{"formula": "CaMgTi4O8", "sg": "No. 38", "xc": "GFN1-xTB (tight binding)", "volume [Å³ per atom]": 8}
{"formula": "NbNiAl2", "sg": "No. 123", "xc": "r2SCAN+rVV10", "volume [Å³ per atom]": 14}
{"formula": "Ti4C2GeSn", "sg": "P-6m2", "xc": "r2SCAN+rVV10", "volume [Å³ per atom]": 14}
{"formula": "MoRh5Ga4", "sg": "P4/mmm", "xc": "DFT-r2SCAN", "volume [Å³ per atom]": 14}
{"formula": "MgGe2O3", "sg": "No. 12", "xc": "DFT-PBEsol", "volume [Å³ per atom]": 14}
{"formula": "NiCu4", "sg": "No. 139", "xc": "DFT-r2SCAN", "volume [Å³ per atom]": 11}
{"formula": "SrCa3Si2", "sg": "No. 26", "xc": "PET-OMat-S+D3(BJ) (machine-learned potential)", "volume [Å³ per atom]": 28}
{"formula": "MoWSi2Ge2", "sg": "No. 65", "xc": "DFT-PBEsol", "volume [Å³ per atom]": 14}